## CaZnO2 [P4/mmm]
PET-OMAD-S (machine-learned potential) results
remark: doubtful: the cell and its end members may not have kept one structure
energy relative to the composition-weighted average of CaO and ZnO in their Fm-3m forms: 92.91 meV/atom